Calculated properties

GaAlBP3 (P3m1) by PET-MAD-S 1.6 (machine-learned potential) => bulk modulus 98 GPa
monoclinic SnPtSe4 (P2/c), uniaxial strain ∥ [010]: -2.4% by HSE => computed Eg 0.69 eV
cubic LaPbAlNbO6 (F-43m), biaxially strained by +1% in the (111) plane by PET-OMat-S (machine-learned potential) => E_strained − E_unstrained 1.241 meV per atom, average of the two in-plane principal stresses (tension taken as positive) 1.554 GPa
trigonal Rb2AgI3 (P-3m1) by TPSS => CBM effective mass 0.34 mₑ
RbBr (Fm-3m), on the lattice of RbI by r²SCAN => mean nearest-neighbor separation 3.702 Å, avg. NN distance at the Br site (6 neighbors) 3.702 Å
monoclinic Sc2YGa3N6 (Pm) by GGA-PBEsol => avg. NN distance at the Y site (6 neighbors) 2.308 Å
trigonal FeCoPt (P3m1) by SevenNet-l3i5 (machine-learned potential) => average volume per atom 12.6 Å3/atom
HfWN2 (P-6m2), +2.4% uniaxial strain along [0001] by LDA (VWN) => electronic density of states near the Fermi level (within about 0.2 eV) 0.140 states/eV per atom
orthorhombic FeCoNiSi6 (Imm2) by GGA-PBEsol => electronic density of states near the Fermi level (within about 0.2 eV) 0.394 states/eV per atom
trigonal HfSeTe (P3m1) by optB86b-vdW => electronic density of states near the Fermi level (within about 0.4 eV) 0.208 states/eV per atom
tetragonal Sr2VNbO6 (P4/mmm), biaxially strained by -0.75% in the (001) plane by PET-OMat-S (machine-learned potential) => average volume per atom 13.0 Å3/atom
tetragonal GeTaNbO6 (P42nm) by GGA-PBEsol (remark: doubtful) => CBM effective mass 0.95 mₑ